DFT results

- Ru2Sr2CP2 [C2/m]: r²SCAN Ru NQCC (absolute value) 20.8 MHz, highest Ru NQR frequency 5.63 MHz, electric field gradient V_zz at C -3.31 ×10²¹ V/m², η_Q(C) 0.30, electric field gradient V_zz at P -2.44 ×10²¹ V/m², η_Q(P) 0.95
- IrFe2Sr3O9 [P-3m1]: r2SCAN+U energy above the convex hull 0.0 meV atom⁻¹, calculated density 6.41 g/cm3, DFT+SOC formation energy -2.210 eV/atom